DFT results

Within DFT-r2SCAN, lanthanum dioxymonocyanamide (La2O2(CN2)) in P-3m1 is found to have an electronic permittivity by r2SCAN of 3.96.
zincblende aluminum antimonide was studied in DFT-r2SCAN, where its electronic permittivity by r2SCAN equals 10.21. When it is measured, the electronic permittivity is 10.24 (cubic).
Within DFT-r2SCAN, Cs2SeBr2Cl4 in I4/mmm is found to have an electronic permittivity by r2SCAN of 3.70.
Within DFT-r2SCAN, Ag2TaVO6 in R3 is found to have an electronic permittivity by r2SCAN of 6.89.
Within DFT-r2SCAN, chalcopyrite copper aluminum disulfide is found to have an electronic permittivity by r2SCAN of 5.99.
Within DFT-r2SCAN, LiBi(CO3)2 in R-3 is found to have an electronic permittivity by r2SCAN of 3.63.
Within DFT-r2SCAN, ordered In0.5Ga0.5N in Pna2_1 is found to have an electronic permittivity by r2SCAN of 6.65.
HgMoO4 in Pmn21 was studied in DFT-r2SCAN, where its electronic permittivity by r2SCAN equals 4.01.
LiClF2 in C2/c was studied in DFT-r2SCAN, where its electronic permittivity by r2SCAN equals 2.49.
Within DFT-r2SCAN, CaTiO3 in P4/mbm is found to have an electronic permittivity by r2SCAN of 5.65. In the lab, CaTiO3 (Pnma) shows an electronic permittivity of 6 (square of refractive index).
MgZn2N2 in P-3m1 was studied in DFT-r2SCAN, where its electronic permittivity by r2SCAN equals 7.22.
silver aluminium selenide (AgAlSe2) in P-4m2 was studied in DFT-r2SCAN, where its electronic permittivity by r2SCAN equals 6.12.
Within DFT-r2SCAN, ferroelectric LiNbO3 in R3c is found to have an electronic permittivity by r2SCAN of 4.90. Experiment gives it an electronic permittivity of 4.5 (single crystal, at 1060 nm, square of refractive index at 1.06 um).
ScAlCO in P6_3mc was studied in DFT-r2SCAN, where its electronic permittivity by r2SCAN equals 7.02.
Within DFT-r2SCAN, AgGaTeSe in Pna21 is found to have an electronic permittivity by r2SCAN of 8.33.
Within DFT-r2SCAN, KI2O5F in Pc is found to have an electronic permittivity by r2SCAN of 3.23.